The band of the bend of OH bonded to Si (mixed with the rock of CH3 bonded to N; one mode per cell) at the reacting site after the step O-H* + Hf(NEtMe)4 → O-Hf(NEtMe)3* + HNEtMe on dimerized Si(100)-(2×1) slab with one Si–OH and one Si–H bond per dimer (all Si–OH on the same side of the row) (1.2 nm² surface cell) was studied in r2SCAN+rVV10 (remark: not checked against measurements; this method's intensities are noisy on Si and Ge, and weak ones by twofold or more; the product may have lower forms), where its IR band intensity per simulation cell (electric field along the surface normal) equals 15 km/mol.